At the HSE06-D3(BJ) on r2SCAN+rVV10 geometries level, one Ar atom on free-standing monolayer 1H-WS2 with two S vacancies, one in each face and as close as they can be (at the transition state for passing through) (remark: bonds of the sheet break open; new bonds form within the sheet; an electronic state is unsure) shows a calculated Γ-point band gap (79-atom sheet supercell) of 0.73 eV.
At the HSE06-D3(BJ) on r2SCAN+rVV10 geometries level, one N2 molecule on free-standing pristine monolayer 1H-MoS2 (in its physisorption well) shows a calculated Γ-point band gap (81-atom sheet supercell) of 2.17 eV.
At the HSE06-D3(BJ) on r2SCAN+rVV10 geometries level, one B atom on free-standing monolayer h-BN with a single B vacancy (in its as-landed position) shows a calculated Γ-point band gap (71-atom sheet supercell) of 5.65 eV.